Calculated properties

r2SCAN+rVV10 run on trigonal GaSi₂Se in P3̄m1, #164 finished: V/N = 22.4 Å³/atom
r2SCAN+rVV10 run on Cs3Nb3MoTe8 in P63/mmc finished: V/N = 31.2 Å³/atom